CuAgRb2F6 (I4/mmm) by DFT-r2SCAN => volume 15.2 Å³ per atom